Computed values

Task: estimate the r2SCAN+rVV10 result for Ba2AlTiTe5 (space group Cmc21).
Answer: quadrupole coupling size (Ti) 35.8 MHz and highest NQR line (Ti) 7.65 MHz